a-HfSiO4 with a Pt3Os overlayer; r²SCAN (remark: a learned potential made the glass; this method failed a lab check: effective work function on HfO₂); eWF 5.16 eV
Au on amorphous HfSiO4; r²SCAN (remark: a learned potential made the glass; this method failed a lab check: effective work function on HfO₂); eWF 5.00 eV
a-Al2O3 with an Os3Hf overlayer; r²SCAN (remark: a learned potential made the glass; this method failed a lab check: effective work function on HfO₂); eWF 4.01 eV
a-HfSiO4 with an iridium overlayer; r²SCAN (remark: a learned potential made the glass; this method failed a lab check: effective work function on HfO₂); eWF 5.17 eV